{"formula": "non-crystalline Ga-Zn oxide of metal composition Ga:Zn = 2:1", "case": "O atom (bonded to 3 Ga; 2.48 Å from the defect) at an O vacancy (charge 0; the missing O was bonded to 3 Ga; nearest metals Ga at 1.4 Å, Ga at 2.2 Å, Ga at 2.8 Å, Zn at 3.3 Å and Ga at 3.3 Å)", "xc": "HSE06 on r²SCAN geometries", "remark": "such values missed their lab check; a learned potential made the glass", "¹⁷O NMR quadrupolar coupling parameter C_Q [MHz]": 6.53}
{"formula": "hexagonal CdSe", "case": "vanadium atom occupying a Cd lattice site, μ_i = μ_i(pure element) for every species", "xc": "rev-vdW-DF2 with HSE06 band edges", "remark": "not checked against measurements", "formation energy (E_F = E_g/2) [eV]": 0.29, "defect charge state q (E_F at midgap) [e]": 1}
{"formula": "reaction Ru(C6H6)(chd)* + O* → Ru(chd)* + cyclo[CH(O)CHCHCHCHCH]* on Ru(0001) precovered with 7.5 O per nm²", "case": "1.59 nm² cell, chd: 1,3-cyclohexadiene", "xc": "harmonic transition-state theory on r²SCAN+rVV10//rev-vdW-DF2", "remark": "the same calculation in rev-vdW-DF2 missed its lab check on clean surfaces' barriers; the path may rise further; only an estimate, as no saddle converged; may be too fast, as any rise to the separated fragments isn't counted", "lg(k_f/s⁻¹) at 200 °C, site-normalised, unit coverages": 2.3, "lg(k_f/s⁻¹) at 300 °C, site-normalised, unit coverages": 3.9, "lg(k_f/s⁻¹) at 400 °C, site-normalised, unit coverages": 5.1}
{"formula": "the reaction NH3* + I* → NH2* + HI* on Ni/Si-terminated NiSi(010) (axes b < a < c)", "xc": "rev-vdW-DF2", "remark": "not checked against measurements", "surface reaction energy ΔE, each adsorbate in its own cell [eV]": 1.29}
{"formula": "hydroxylated α-Al2O3 (0001) with a bridging OH density of 15.3 nm⁻²", "case": "reaction O-SiH3* + H2O → O-SiH2(OH)* + H2 (co-reactant's ligand exchange; following O-H* + SiH3(NiPr2) → O-SiH3* + HNiPr2; the grafted Si is bonded to one O of the surface), slab area 1.37 nm² per cell", "xc": "transition-state theory on r²SCAN+rVV10", "remark": "this method missed its lab check on barriers", "log10 of the rate constant (s⁻¹) for reaction from the adsorbed state at 300 °C": -2.2, "log10 of the rate constant (s⁻¹) for reaction from the adsorbed state at 400 °C": -0.3}
{"formula": "clean RuAl(110)", "case": "surface Ru atom (bonded to 6 Al and 4 Ru, and to Pt of the adsorbate; level with the adsorbate-free surface's top heavy atom) beside intact adsorbed Pt(MeCp)Me3, adsorbed at a surface density of 1.00 × 10¹⁴ per cm²", "xc": "r²SCAN+rVV10", "remark": "partly dissociated, with a bond stretched by over 18%; at best metastable, as a reacted form is lower", "shortest Ru–Al bond length [angstrom]": 2.54, "max. Ru-Al bond distance [angstrom]": 2.65, "shortest Ru-Ru bond distance [angstrom]": 2.92, "length of the longest ruthenium–ruthenium bond [angstrom]": 3.07, "interatomic distance of the Ru-Pt bond (substrate to adsorbate) [angstrom]": 2.57}
{"formula": "α-quartz O2Si", "case": "K interstitial defect, charge 0, spin 1/2, about C1 symmetry, nucleus: O with 2 Si at 1.59 to 1.72 Å and 1 K at 2.46 Å, 1.72 Å from the atom with the most spin", "xc": "HSE06", "remark": "this charge is never the stable one", "¹⁷O Fermi contact term [MHz]": -25.1, "electron–nuclear dipolar coupling constant T for ¹⁷O (A∥ = A_iso + 2T) [MHz]": -2.58, "C_Q(¹⁷O) [MHz]": -5.88, "η": 0.44, "spin-up minus spin-down electron count in the atom's Voronoi cell [electrons]": 0.021, "N_s↑ − N_s↓ in the atom's PAW sphere [electrons]": 0.003}
{"formula": "Al3Sc", "sg": "Pm-3m", "case": "L12 structure, under a constant hydrostatic pressure of 8 GPa, in tension along [111], other stresses relaxed, stress and strain counted from the hydrostatic state", "xc": "r2SCAN", "length of the most stretched Al–Al bond at 27.5% tensile strain [angstrom]": 3.337, "length of the most stretched Al–Al bond at 30% tensile strain [angstrom]": 3.388, "length of the most stretched Al–Al bond at 32.5% tensile strain [angstrom]": 3.438, "length of the most stretched Al–Al bond at 35% tensile strain [angstrom]": 3.489}